DFT results

PBEsol predicts that AgYS2 in P3m1, #156 has a mean width of the phonons, as a share of their frequency, at 300 K by the Boltzmann equation in PBEsol of 6.9 %, a lattice thermal conductivity in PBEsol at 300 K in the worst direction of 0.80 W/(m K), a ratio of the lattice thermal conductivity in PBEsol at 300 K in the best direction to that in the worst of 1.7, a lattice thermal conductivity in its best direction at 300 K by the Boltzmann equation in PBEsol of 1.40 W/(m K), a free path beyond which half of the heat is carried at 300 K by the Boltzmann equation in PBEsol of 12.9 nm and a mean lattice thermal conductivity with one isotope of each element at 300 K by the Boltzmann equation in PBEsol of 1.20 W/(m K).